compound	space group	system	method	theoretical band gap [eV]
Ge₅Si	P3m1	+1% biaxial strain in the (0001) plane	GFN1-xTB (tight binding)	0.20
Y4MgZnS8	F-43m	+1.5% uniaxial strain along [111], other dimensions held	LDA	0.96